First-principles data

Crystal, System, Functional, Remark, "Core-level Pt 4f7/2 binding energy (from the Fermi level, calibrated to one measured line) [eV]", Core-level Pt 4f7/2 binding-energy shift (relative to the substrate's own line) [eV]
bare Pt(111), "surface Pt atom (bonded to 9 Pt, and to O of the adsorbate; 0.1 Å above the adsorbate-free surface's top heavy atom) beside the adsorbed product of the step MoO2Cl2 → MoO2Cl* + Cl*, coverage 0.94 per nm²", PBEsol ΔSCF on r²SCAN+rVV10 geometries, "its lab check passed, but had no case like this; the program warned about the relaxation's electronic state; the product may have lower forms", 71.24, 0.18